DFT results

r2SCAN predicts that cubic SrSnO3 (space group Pm-3m) has a capacity for Li down to 1.5 V of 0 mAh/g.